DFT results

crystal & symmetry & system & theory & remark & result \\
\hline
m-HfO$_{2}$ & - & N dopant on an O site paired with an O monovacancy, on the O site with 4 Hf neighbours at a mean 2.20 Å and the O site with 4 Hf neighbours at a mean 2.20 Å, net spin 1 μB at charge 0 and 0 μB at charge -1, in a metastable form at charge 0 & DFT (r2SCAN) & such barriers missed their lab check, and real ones can be far lower & classical capture barrier from the configuration-coordinate curves (electron capture at charge 0) 0.07 eV; Marcus capture barrier (electron capture at charge 0) 0.06 eV \\
ordered Hf$_{0.5}$Zr$_{0.5}$O$_{2}$ & Pc & C dopant on an O site paired with H at an interstitial site, on the O site with 2 Hf + 2 Zr neighbours at a mean 2.19 Å, net spin 1 μB at charge 0 and 0 μB at charge -1, in a metastable form at charge 0 & HISS & one charge is never the lowest (negative U); such barriers missed their lab check, and real ones can be far lower & classical capture barrier from the configuration-coordinate curves (electron capture at charge 0) 1.10 eV; Marcus capture barrier (electron capture at charge 0) 1.09 eV \\
alpha-Al2O3 & R-3c & W on Al's site, net spin 0 μB at charge +3 and 1 μB at charge +2 & HISS & the carrier changes its orbital on the way; a lower state was found; such barriers missed their lab check, and real ones can be far lower & classical capture barrier from the configuration-coordinate curves (hole capture at charge +2) 0.40 eV; Marcus capture barrier (hole capture at charge +2) 0.35 eV \\
4H-SiC & P63mc & As on Si's site next to interstitial H, on the hexagonal site of Si, net spin 0 μB at charge +2 and 1 μB at charge +1, in a metastable form at charge +1 & DD-r2SCAN & one charge is never the lowest (negative U); the pair isn't bound at some charges; one vibration describes it poorly; from an extrapolated curve; such barriers missed their lab check, and real ones can be far lower & classical capture barrier from the configuration-coordinate curves (electron capture at charge +2) 0.01 eV; Marcus capture barrier (electron capture at charge +2) 0.06 eV; Marcus capture barrier (hole capture at charge +1) 0.00 eV \\
beta-Si$_{3}$N$_{4}$ & - & N monovacancy paired with H at an interstitial site, on the N site with 3 Si neighbours at a mean 1.74 Å, net spin 1 μB at charge -1 and 0 μB at charge -2, in a metastable form at charge -1 & DFT (r2SCAN) & one charge is never the lowest (negative U); such barriers missed their lab check, and real ones can be far lower & classical capture barrier from the configuration-coordinate curves (electron capture at charge -1) 0.36 eV; Marcus capture barrier (electron capture at charge -1) 0.38 eV; Marcus capture barrier (hole capture at charge -2) 0.81 eV \\
monoclinic ZrO$_{2}$ & - & Zn dopant on a Zr site, net spin 0 μB at charge 0 and 1 μB at charge -1 & hybrid DFT (HSE06) & one charge is never the lowest (negative U); one vibration describes it poorly; the host also self-traps holes; such barriers missed their lab check, and real ones can be far lower & classical capture barrier from the configuration-coordinate curves (hole capture at charge -1) 0.25 eV \\
wurtzite AlN & P63mc & Ir on Al's site, net spin 2 μB at charge -2 and 1 μB at charge -3, in a metastable form at charge -3 & HISS & the carrier changes its orbital on the way; from an extrapolated curve; such barriers missed their lab check, and real ones can be far lower & classical capture barrier from the configuration-coordinate curves (electron capture at charge -2) 0.00 eV \\
ZB GaAs & - & B dopant on a Ga site paired with an As monovacancy, net spin 1 μB at charge 0 and 0 μB at charge -1, in a metastable form at charge 0 & HISS & the same atoms are lower as another defect; a lower electronic state was found; the pair isn't bound at some charges; one vibration describes it poorly; such barriers missed their lab check, and real ones can be far lower & classical capture barrier from the configuration-coordinate curves (electron capture at charge 0) 0.00 eV; Marcus capture barrier (electron capture at charge 0) 0.00 eV \\
wurtzite ZnO & P63mc & In on Zn's site next to interstitial H, net spin 1 μB at charge +1 and 0 μB at charge 0, in a metastable form at charge 0 & HISS & one charge is never the lowest (negative U); the pair isn't bound at some charges; such barriers missed their lab check, and real ones can be far lower & classical capture barrier from the configuration-coordinate curves (electron capture at charge +1) 0.02 eV; Marcus capture barrier (electron capture at charge +1) 0.03 eV; classical capture barrier from the configuration-coordinate curves (hole capture at charge 0) 1.35 eV; Marcus capture barrier (hole capture at charge 0) 1.71 eV \\
anatase TiO2 & I41/amd & N on O's site, net spin 0 μB at charge +7 and 1 μB at charge +6 & DD-r2SCAN & it has rearranged away from the named sites; the same atoms are lower as another defect; one charge is never the lowest (negative U); an unsure charge correction; one vibration describes it poorly; from an extrapolated curve; such barriers missed their lab check, and real ones can be far lower & classical capture barrier from the configuration-coordinate curves (electron capture at charge +7) 0.05 eV \\
diamond cubic Si & Fd$\bar{3}$m & substitutional Au paired with Na at an interstitial site, net spin 0 μB at charge 0 and 1 μB at charge -1, in a metastable form at charge 0 & DFT (r2SCAN) & the spin is unsure; a lower electronic state was found; the carrier changes its orbital on the way; such barriers missed their lab check, and real ones can be far lower & classical capture barrier from the configuration-coordinate curves (electron capture at charge 0) 0.09 eV; Marcus capture barrier (electron capture at charge 0) 0.05 eV \\
hexagonal GaN & - & Fe dopant on a Ga site paired with a N monovacancy, net spin 4 μB at charge +2 and 5 μB at charge +1 & HISS & from an extrapolated curve; such barriers missed their lab check, and real ones can be far lower & classical capture barrier from the configuration-coordinate curves (hole capture at charge +1) 0.01 eV \\
beta-Ga$_{2}$O$_{3}$ & C2/m & Be dopant on a Ga site paired with an O monovacancy, on the Ga site with 4 O neighbours at a mean 1.84 Å and the O site with 3 Ga neighbours at a mean 1.91 Å, net spin 1 μB at charge 0 and 0 μB at charge -1, in a metastable form at charge -1 & hybrid DFT (HSE06) & one charge is never the lowest (negative U); the host also self-traps holes; such barriers missed their lab check, and real ones can be far lower & classical capture barrier from the configuration-coordinate curves (hole capture at charge -1) 0.74 eV \\
α-quartz SiO$_{2}$ & - & P dopant on a Si site paired with H at an interstitial site, net spin 1 μB at charge -1 and 0 μB at charge -2, in a metastable form at charge -2 & hybrid DFT (HSE06) & one charge is never the lowest (negative U); a lower electronic state was found; the pair isn't bound at some charges; one vibration describes it poorly; such barriers missed their lab check, and real ones can be far lower & classical capture barrier from the configuration-coordinate curves (electron capture at charge -1) 0.53 eV; Marcus capture barrier (electron capture at charge -1) 0.40 eV \\
bixbyite In$_{2}$O$_{3}$ & - & Te dopant on an O site, net spin 1 μB at charge +1 and 0 μB at charge 0 & HISS & one charge is never the lowest (negative U); the host also self-traps holes; from an extrapolated curve; such barriers missed their lab check, and real ones can be far lower & classical capture barrier from the configuration-coordinate curves (hole capture at charge 0) 0.71 eV \\